{"formula": "surface reaction NH(ads) + O(ads) → OH(ads) + N(ads) on Si-terminated IrSi(011) (b < a < c setting)", "xc": "r2SCAN+rVV10//rev-vdW-DF2", "remark": "not checked against measurements", "reaction energy at infinite separation of the adsorbed species [eV]": -0.27}
{"formula": "clean Cu(111)", "case": "inhibitor layer of acetic acid (bound by AcOH → C2H3O2* + ½ H2), 1.48 nm² cell", "xc": "r2SCAN+rVV10", "remark": "this method missed its lab check on layers' densities and losses", "saturation coverage, until sites run out or further molecules gain over 0.5 eV less than the first [molecules per nm²]": 6.7}
{"formula": "B substituting for Si at the coincidence interface of tetragonal MoSi2(110) with β-Si3N4(0001)", "case": "substituting for Si 1.3 Å from the interface plane, one solute atom per 0.53 nm², matched at 3:1 surface cells, rotated by 29.9°, Si3N4 strained by 3.1% and 2.8%", "xc": "DFT (r2SCAN)", "remark": "not checked against measurements; an idealized interface, with no sites tried inside the Si3N4; the solute relaxes over 1 Å off that site", "ΔE_seg from a substitutional site in bulk MoSi2 (negative = attractive) [eV]": -0.32}
{"formula": "amorphous InGaZnO_x (In/Ga/Zn molar ratio 1/3/2)", "case": "O atom (bonded to 1 In, 2 Ga and 1 Zn; to 1 In, 1 Ga and 1 Zn without the defect; 3.65 Å from the defect) at an O vacancy (charge +2; the missing O was bonded to 3 Ga; nearest metals Ga at 1.7 Å, Ga at 1.9 Å, Zn at 3.1 Å, Zn at 3.3 Å and Ga at 3.4 Å)", "xc": "DFT (r2SCAN)", "remark": "not checked against measurements; a learned potential made the glass; includes a lasting rearrangement of the glass; without the cell's charged background, about 0.2 eV higher per unit of positive charge; with the core hole its sign may differ", "O 1s XPS binding energy shift (initial-state approximation) referenced to the mean of all O sites in the defect-free film [eV]": 0.20, "initial-state O 1s core-level binding energy shift relative to the same atom in the defect-free structure [eV]": 0.07}
{"formula": "GeCl4 on hydroxylated anatase TiO2(001) with 4.7 terminal OH per nm²", "case": "coverage 0.78 per nm², intact", "xc": "RPBE-D3//r2SCAN+rVV10", "remark": "not checked against measurements; the real surface's reconstruction is left out", "Ead (negative values indicate attraction to the surface) [eV]": -0.51}
{"formula": "W adatom on a freestanding 2H-MoTe2 monolayer", "xc": "dielectric-dependent range-separated hybrid r2SCAN", "remark": "the same atoms are lower as another defect; such values missed their lab check", "(+/0) donor level above the valence band [eV]": 0.60, "(+/0) donor level below the conduction band [eV]": 1.30, "defect level ε(+1/0) with respect to the vacuum level [eV]": -4.80}
{"formula": "the reaction NO* → N* + O* on Mo/Si-terminated tetragonal MoSi2(110)", "xc": "RPBE//rev-vdW-DF2", "remark": "not checked against measurements", "reaction energy at infinite separation of the adsorbed species [eV]": -2.47}
{"formula": "Mo((CH3)3CN)2(CH3NCH2)(N(CH3)2) adsorbed on Si-terminated Mo3Si(110)", "xc": "r2SCAN+rVV10//rev-vdW-DF2", "remark": "the same calculation in rev-vdW-DF2 missed its lab check", "ΔEf [Mo(s), CH4(g), NH3(g), H2(g) reference] [eV]": 9.14}